InSbO4 [C2/m] by HSE06 → computed direct gap Eg,dir 2.968 eV
Hf3MoW2N6 [R32] by PET-MAD-S 1.6 (machine-learned potential) → formation energy -0.90 eV atom⁻¹
Mg2Pb2SnS5 [R3m] by r2SCAN → V/N 22.6 Å3/atom
Co2RuSn [Fm-3m] by LDA → average DOS within approximately ±0.2 eV of the Fermi level 1.737 states/eV per atom, Fermi-surface average of vF 1.767 10⁵ m/s, spin polarization near the Fermi level -62.72 %, largest atomic spin magnetic moment 1.229 Bohr magnetons